* Sr4TiGeV2O12 [P4/mmm]: r²SCAN+U B_0 185 GPa